Calculated properties

PBEsol ΔSCF on r²SCAN+rVV10 geometries predicts that a Br atom (bonded to Si, and to Ru of the surface; one of 3 alike) of intact adsorbed SiBr4 on clean Ru(0001) (adsorbate coverage of 0.99 per nm²) (remark: not checked against measurements; at best metastable, as a reacted form is lower) has a ΔBE(Br 3d5/2) vs. Br bonded to Si in SiBr4(g) (adsorbate-free surface work function Φ added) of -1.25 eV.